Simulation summary

Within HSE06 on r²SCAN geometries, an O atom (bonded to 3 In and 1 Ga at 1.84 to 2.19 Å) in amorphous InGaZnO4 (cooled at 3 K/ps) (defect-free, quenched sample 3) (remark: such values missed their lab check; a learned potential made the glass) is found to have a quadrupole coupling C_Q of ¹⁷O of 1.99 MHz.